Calculated properties

According to HSE06 hybrid DFT, Tl2Na2TiTe4 (C222) (on the lattice of Cs2Na2TiTe4) has an average nearest-neighbor distance of 2.877 angstrom and a ⟨dNN⟩ (Tl site, 14-fold coordination) of 4.228 angstrom.
According to r2SCAN meta-GGA, AgGaSi5 (P4/mmm) (on the lattice of AgGaAl5) has an average nearest-neighbor distance of 2.783 angstrom and an average first-shell bond length around the Si site of 2.790 angstrom.
At the r2SCAN meta-GGA level, Ga4Al2N4SbP (Cm) (+3% biaxial strain in the (100) plane, other dimensions held) shows an average nearest-neighbor distance of 2.061 angstrom, a shortest N–X distance (X in the first shell) of 1.948 angstrom and a first-shell N bond distance (max.) of 2.130 angstrom.
According to r2SCAN meta-GGA, Lu2Pb2O7 (Fd-3m) (on the lattice of Lu2Sn2O7) has an average nearest-neighbor distance of 2.140 angstrom and a ⟨dNN⟩ (Pb site, 6-fold coordination) of 2.107 angstrom.
According to HSE06+D3, HgF (dimercury difluoride) (I4/mmm) (remark: doubtful: two programs disagree under rVV10) has an average nearest-neighbor distance of 2.143 angstrom, a shortest F–X distance (X in the first shell) of 2.143 angstrom and a first-shell F bond distance (max.) of 2.143 angstrom.
According to r2SCAN meta-GGA, Rb3BAs2 (C2/c) (+3.6% shear strain between [001] and [010]) has an average nearest-neighbor distance of 2.599 angstrom, a shortest B–X distance (X in the first shell) of 1.869 angstrom and a first-shell B bond distance (max.) of 1.870 angstrom.
At the r2SCAN meta-GGA level, HfPtSi (F-43m) (+2% uniaxial strain along [001], other dimensions held) shows an average nearest-neighbor distance of 2.643 angstrom, a shortest Si–X distance (X in the first shell) of 2.643 angstrom and a first-shell Si bond distance (max.) of 2.643 angstrom.
At the HSE06 hybrid DFT level, CsRb2NbSe3Te (Cm) (+3% uniaxial strain along [010], other dimensions held) shows an average nearest-neighbor distance of 2.840 angstrom, a shortest Rb–X distance (X in the first shell) of 3.425 angstrom and a first-shell Rb bond distance (max.) of 3.850 angstrom.
According to DFT (PBEsol), Yb4Sb2O (I4/mmm) (on the lattice of Eu4Sb2O) (remark: doubtful) has an average nearest-neighbor distance of 2.723 angstrom and an average first-shell bond length around the Yb site of 2.481 angstrom.
According to rVV10, Ti4STe7 (P3m1) (on the lattice of Mo4STe7) has an average nearest-neighbor distance of 2.725 angstrom and a ⟨dNN⟩ (Ti site, 6-fold coordination) of 2.742 angstrom.
According to r2SCAN meta-GGA, ZrNbN2 (P4/mmm) (+3.38% shear strain between [110] and [001]) has an average nearest-neighbor distance of 2.248 angstrom, a shortest N–X distance (X in the first shell) of 2.248 angstrom and a first-shell N bond distance (max.) of 2.252 angstrom.
At the r2SCAN meta-GGA level, hexagonal Pd2Ge (P-62m) (+3% biaxial strain in the (0001) plane, other dimensions held) shows an average nearest-neighbor distance of 2.586 angstrom, a shortest Ge–X distance (X in the first shell) of 2.536 angstrom and a first-shell Ge bond distance (max.) of 2.756 angstrom.